Computed values

compound, symmetry, case, theory, remark, result
α-cristobalite SiO2(101) surface with 4.9 single silanol groups per nm², -, "Hf atom (in Cl2HfO; bonded to O and 2 Cl, and to 2 O of the surface) of the adsorbed product of the step O-HfCl3* + O → O-HfOCl2* + Cl (earlier: HfCl4 binds at O-H and loses Cl as HCl), at a coverage of 0.61/nm²", r2SCAN+rVV10, the product may have lower forms, r(Hf-O) 1.97 Å; smallest bond length d(Hf–Cl) 2.34 Å; largest bond length d(Hf–Cl) 2.38 Å; minimum adsorbate–substrate bond length d(Hf–O) 1.92 Å; length of the longest bond from hafnium to surface oxygen 2.29 Å; vertical distance above the highest heavy atom of the adsorbate-free surface 1.2 Å
germanium (Ge), -, "vanadium substitutional, RTA at 300 K, q = -1, S = 2/2, n_def = 1×10²⁰ cm⁻³, without phonon–carrier scattering", PBEsol (partly with r2SCAN force constants) + T-matrix and Boltzmann transport, "the same calculation in r2SCAN missed its lab check on dopants that give free carriers; leaves out scattering by the defect's spin or reorientation; from a small supercell, whose images affect the defect strongly; the host's gap nearly or wholly closes in this functional", upper cutoff frequency for 50% of the cumulative phonon thermal conductivity 0.95 THz; cutoff phonon mean free path for 50% accumulation of κ_lat 610 nm
amorphous In-Ga mixed oxide with a molar In-to-Ga ratio of 1:2, -, "O atom (bonded to 3 Ga; 3.70 Å from the defect) at an O vacancy holding two H (charge +2; as one H on metal and a hydroxyl; the missing O was bonded to 4 Ga; nearest metals Ga at 1.8 Å, Ga at 2.0 Å, Ga at 2.2 Å, Ga at 2.2 Å and Ga at 3.3 Å)", HSE06 on r2SCAN geometries, such values missed their lab check; a learned potential made the glass, ¹⁷O quadrupolar coupling constant C_Q 4.38 MHz
"Ga0.75Sc0.25N with 8.33% cation-site In doping in the layered-hexagonal (h-BN-type) phase, layers held planar", -, "0 GPa, Ga32Sc12In4N48 quasirandom supercell, single configuration", r2SCAN+rVV10, -, effective coordination of Ga atoms 3.9; mean bond length around Ga 1.987 Å; effective coordination of In atoms 4.6; mean bond length around In 2.166 Å; effective coordination of Sc atoms 4.6; mean bond length around Sc 2.124 Å
"amorphous multicomponent oxide with In, Ga and Zn cations in a mole ratio of 2:1:1", -, "O atom (bonded to 2 In and 1 Ga; 3.24 Å from the defect) at an O vacancy (charge 0; the missing O was bonded to 2 In and 1 Ga; nearest metals In at 1.6 Å, In at 1.8 Å, In at 2.7 Å, Ga at 2.8 Å and Ga at 3.4 Å)", DFT-r2SCAN, not checked against measurements; a learned potential made the glass; with the core hole its sign may differ, initial-state contribution to the O 1s binding energy shift from the average over O atoms in the defect-free film 0.13 eV; initial-state O 1s core-level binding energy shift relative to the same atom in the defect-free structure -0.31 eV
Ta(NH2)Br* → Ta(HBr)(NH)* on the N-terminated ε-TaN(10-11) surface, -, -, harmonic transition-state theory on rev-vdW-DF2, "this method missed its lab check on barriers; only an estimate, as no saddle converged", log10 of the rate constant of the forward reaction in s⁻¹ at 200 °C -12.9; log10 of the rate constant of the forward reaction in s⁻¹ at 300 °C -8.1; log10 of the rate constant of the forward reaction in s⁻¹ at 400 °C -4.8; log10 of the reverse rate constant in s⁻¹ at 300 °C 8.7
ordered Hf0.5Zr0.5O2, "Pc, monoclinic", "Hf-site vacancy, polar orthorhombic phase, Hf and Zr in alternate (001) planes, charge -1, spin 1/2, about C1 symmetry, nucleus: Hf with 7 O at 2.08 to 2.29 Å, 2.98 Å from the atom with the most spin", r2SCAN on HSE06 geometries, the state is in doubt, ∫(ρ↑ − ρ↓) dV over the atom's Voronoi cell 0.008 electrons
rhodium silicide (RhSi), "P213, cubic", "free-standing [110] nanowire (d = 1.07 nm), 46 atoms/cell, cell formula Rh23Si23", PBEsol on rescaled r2SCAN geometries, not checked against measurements, "E − E_bulk per atom at 0 K 0.637 eV atom⁻¹; energy relative to bulk, normalised to the nominal surface area (T = 0 K) 2.13 J m⁻²"
Bi2CuZr6, "P-62m, hexagonal", after r2SCAN structural relaxation, r2SCAN with spin–orbit coupling + Boltzmann transport with a constant mean free path, the same calculation in r2SCAN missed its lab check; so anisotropic that a polycrystal's value can lie far from the mean, apparent carrier conc. n_Hall at 295 K (from magnitude of avg. RH) 0.575 ×10²² cm⁻³; Hall mobility at 295 K normalized to a 1 nm mean free path 5.55 cm² V⁻¹ s⁻¹
tetragonal SnO2 (P42/mnm) doped with 5.7×10²⁰ cm⁻³ W (2.08% of the Sn sites), -, "periodically repeated neutral dopants, lattice constants fixed at the undoped r2SCAN values, no SOC", DFT-r2SCAN, the same calculation in HSE06 missed its lab check, calculated Δ(EC − EV) on doping for the host-like band edges 0.060 eV
3C-silicon carbide, "F-43m, cubic", "Sb-for-C substitution, +1 charge state, excluding phonon scattering by free carriers", r2SCAN + T-matrix and Boltzmann transport, this method missed its lab check on dopants that give free carriers; the defect's scattering is probably a little low; may not be converged in the phonon mesh, critical defect density nc for a 10% loss of lattice thermal conductivity (LTC) at 300 K 1.6e+18 cm^-3; critical defect density nc for a 50% loss of lattice thermal conductivity (LTC) at 300 K 4.2e+19 cm^-3
gaseous MnO2F, -, name: fluorodioxomanganese, ωB97M-V//ωB97X-D3(BJ), a ground state's spin is unsure, O(2p) character of the attached electron's orbital at the anion's equilibrium geometry 73 %; Mn(3d) character of the attached electron's orbital at the anion's equilibrium geometry 25 %; r.m.s. radius of the attached electron's orbital in the geometry-optimised anion 1.3 Å
monoclinic HfO2, P21/c, "Cu on Hf's site, charge -1, spin 1, about C1 symmetry, nucleus: O with 1 Cu at 1.95 Å and 2 Hf at 2.05 to 2.06 Å, 1.95 Å from the atom with the most spin", DFT-HSE06, the ground state is unsure, ¹⁷O HFC principal value Aii (lowest in magnitude) -4.46 MHz; ¹⁷O principal hyperfine coupling constant (middle by magnitude) -5.44 MHz; ¹⁷O principal hyperfine coupling constant (largest in magnitude) -79.6 MHz; core spin-polarisation contribution to A_iso(¹⁷O) 20.8 MHz
silver (Ag), "Fm-3m, cubic", "free-standing (110) slab, 1.16 nm thick,, 8-layer slab", RPBE on rescaled r2SCAN geometries, -, N(EF) 0.307 states/(eV atom)
dinickel boride (Ni2B), "I4/mcm, tetragonal", after r2SCAN structural relaxation, DFT-PBEsol, -, "product of bulk resistivity and electron mean free path for current along a, with constant mean free path 9.21 ×10⁻¹⁶ Ω m²; ρλ along the c axis at constant λ 5.85 ×10⁻¹⁶ Ω m²; resistivity × mean free path (constant MFP, based on direction-averaged conductivity) 7.73 ×10⁻¹⁶ Ω m²"
sinoite (disilicon dinitride oxide), -, P-for-O substitution, DFT-HSE06, a charge may not be stable; the host's gap may be too narrow; not checked against measurements, ε(+2/+1) − Ev 0.54 eV; Ec − ε(+2/+1) 6.06 eV
HfSiO4, I41/amd, "vacancy of O next to a vacancy of O, charge -3, spin 1/2, about C1 symmetry, nucleus: Si with 3 O at 1.71 to 1.75 Å, 2.66 Å from the atom with the most spin", r2SCAN on HSE06 geometries, the isotropic part lacks core polarization, isotropic HFCC of ²⁹Si 46.4 MHz; ²⁹Si dipolar hyperfine coupling T (A∥ = a_iso + 2T) -10.6 MHz
NH3* dissociation into NH2* + H* on the Ru(0001) surface at an acac coverage of 1.9 nm⁻², -, "1.59 nm² cell, acac: acetylacetonate", RPBE//rev-vdW-DF2, "the barrier may be too high, as the path starts above the reactants' lowest state", energy barrier for the surface reaction from the adsorbed initial state 1.80 eV; reverse activation barrier from the separately adsorbed products 1.26 eV
hydrolytic cleavage of the germanium–silicon bond of the SiGe model compound GeF3-SiH3 by H2O in an aqueous medium, -, "3 additional explicit water molecules, pure water, associative pathway, not the lowest one found", PBE0-D3(BJ)/SMD//B3LYP-D4, this method missed its lab check; ωB97M-V's barriers for Ge and SiGe are far above those from measured etch rates, "effective activation Gibbs energy at 25 °C (maximum rise above the lowest preceding minimum, reactants included) 184.0 kJ mol⁻¹"
Ni(iPr-dad)2 adsorbed on Al/Ni-terminated NiAl(110) precovered with 12.2 Al per nm², -, "1.64 nm² cell, iPr-dad: 1,4-diisopropyl-1,4-diazabutadiene", rev-vdW-DF2, -, "shortest interfacial C–Al bond, adsorbate C to surface Al 2.32 Å; largest C-C bond length inside the adsorbate 1.53 Å; largest Ni-N bond length inside the adsorbate 1.93 Å; largest C-N bond length inside the adsorbate 1.47 Å"
Ni12Y2As7, "P-6, hexagonal", after r2SCAN structural relaxation, DFT-r2SCAN, -, areal ballistic conductance for transport normal to the (0001) plane 0.401 ×10¹⁵ S/m²; areal ballistic conductance for transport normal to the (10-10) plane 0.181 ×10¹⁵ S/m²; areal ballistic conductance for transport normal to the (11-20) plane 0.182 ×10¹⁵ S/m²; areal ballistic conductance for transport normal to the (10-11) plane 0.378 ×10¹⁵ S/m²
intermediate in the aqueous cleavage of the Si-O bond of Si(CH2NH2)(OH)2-OSiH3 (a cluster model of a low-k film or a silane's monolayer) by HF2⁻, -, "3 further explicit waters, etchant at 1 mol/L, associative path; at this point: adduct", ωB97M-V/SMD//B3LYP-D4, -, Wiberg bond order between the central Si and the leaving O 0.51; IAO-derived charge of the silicon center 1.82 e; IAO charge on the leaving O -1.03 e; Si–F Wiberg index for the newly created bond 0.46
interstitial hydrogen in amorphous indium gallium zinc oxide (In:Ga:Zn = 2:3:1), -, "EF at CBM, ½H2 as reference state, 174-atom structure no. 5", DFT-r2SCAN, a learned potential made the glass; not checked against measurements, "formation energy of the most favorable site in the +1 charge state -1.31 eV; formation energy E_f at the most favorable site for charge -1, with the -1 state restricted to the hydride 0.82 eV"
substitutional Cr on the W site with an adjacent H adatom in freestanding single-layer 2H-WSe2, -, -, DFT-HSE06, "the same atoms are lower as another defect; such sites, shapes and spins missed their lab check", "net atomic charge of Cr from Bader analysis, charge state 0 1.05 e; nearest-neighbor H–Se distance in charge state 0 1.49 Å; out-of-plane height of H above the monolayer's outer atomic plane in the 0 charge state 1.14 Å; net atomic charge of H from Bader analysis, charge state 0 -0.08 e; nearest-neighbor Cr–Se distance in charge state -1 2.40 Å; net atomic charge of Cr from Bader analysis, charge state -1 1.08 e"